hybrid DFT (HSE06) run on HfO2 in P42/nmc, interstitial Co (remark: this charge state isn't settled) finished: shortest Co–O bond length, q = -3 = 1.91 Å
DD-RSH-CAM run on rutile (TiO2), Co_Ti finished: shortest Co–O bond length, q = +1 = 1.93 Å, distance of the Co atom from the lattice site, charge +1 = 0.00 Å, shortest Co–O bond length, q = 0 = 1.92 Å, distance of the Co atom from the lattice site, charge 0 = 0.05 Å, shortest Co–O bond length, q = -2 = 2.07 Å, distance of the Co atom from the lattice site, charge -2 = 0.00 Å